Computed values

* TiSn3O8 (C222): MACE-MPA-0 (machine-learned potential) elastic Debye temperature θD 424.4 K
* antimony(III) selenide (Pnma), two-dimensional structure, thickness of 2 layers: PBEsol+D3 conduction band minimum below the vacuum level 4.15 eV; vs experimental value: Sb2Se3 (Pnma): electron affinity 4.15 eV
* LaTaO4 (C2/m): GGA-PBEsol shortest interatomic distance d_min 1.851 Å
* YRu2Si2 (I4/mmm), (100) surface, 6.2 Å film: PET-MAD-S 1.6 (machine-learned potential) surface energy per unit area 2.44 J/m²
* RuRhAl2 (P4/mmm), (1 1 0) slab, 8.4 Å thin film: r²SCAN DOS within ~0.2 eV of EF 0.485 states/eV per atom
* ZnSiCl6, two-dimensional structure: rSCAN conduction band minimum below the vacuum level 3.57 eV
* MoGeSi (Cmcm), (0 0 1) slab, 9.3 Å thin film: GGA-PBE average nearest-neighbor distance 2.567 Å, film thickness measured between the outermost atomic centers 7.352 Å, shortest interatomic distance d_min 2.550 Å
* Rb2PdAgF6 (I4/mmm), V(Rb)^×, 30-atom supercell, elemental reference states: PET-MAD-S 1.6 (machine-learned potential) defect formation energy 4.10 eV
* Cr2O2BrCl, two-dimensional structure: revPBE conduction band minimum below the vacuum level 4.63 eV
* YAlO3 (R-3c), (11-20) surface, 5.3 Å film: GGA-PBE calculated energy band gap 4.09 eV
* Sr2TiSnO6 (I4/m): SevenNet-l3i5 (machine-learned potential) formation energy per atom -2.68 eV per atom
* PbSnSb2 (R3m), (11-20) slab, 4.1 Å thin film: GGA-PBE (remark: doubtful) DOS within ~0.2 eV of EF 0.633 states/eV per atom
* θ-Al2Cu, (1 0 0) slab, 5.9 Å thin film: PET-OMAD-S (machine-learned potential) surface energy per unit area 1.43 J/m²
* IrPtSi2 (Pmc21), (0 1 0) slab, 12.2 Å thin film: GGA-PBE average nearest-neighbor distance 2.394 Å, film thickness measured between the outermost atomic centers 10.91 Å, shortest interatomic distance d_min 2.351 Å
* Al2PAs (R3m), (11-20) slab, 7.9 Å thin film: GGA-PBE conduction band minimum below the vacuum level 4.27 eV
* CaF2 (Fm-3m), neutral F vacancy, 24-atom cell: GGA-PBEsol total spin magnetic moment of the cell 1 Bohr magnetons, largest atomic spin magnetic moment 0.027 Bohr magnetons